Calculated properties

Crystal; Symmetry; Case; Theory; Result
Si; Ia-3; +2.4% uniaxial strain along [111]; GFN1-xTB (tight binding); "ΔE vs. the undeformed cell 3.548 meV atom⁻¹; uniaxial tensile stress (negative in compression) 2.354 GPa"
SrCu₂O₂; I4₁/amd; uniaxially strained by +1.6% along [110]; DFT-LDA; "ΔE vs. the undeformed cell 0.696 meV atom⁻¹; uniaxial tensile stress (negative in compression) 1.030 GPa"
Ga₆Se₅S; P3m1; uniaxially strained by +0.8% along [11̄00]; rVV10; "ΔE vs. the undeformed cell 0.389 meV atom⁻¹; uniaxial tensile stress (negative in compression) 0.621 GPa"
aluminum thiophosphate (AlPS₄); I4̄; +1% equibiaxial strain in (001); rSCAN; "ΔE vs. the undeformed cell 0.269 meV atom⁻¹; mean in-plane stress σ∥ (positive = tensile) 0.228 GPa"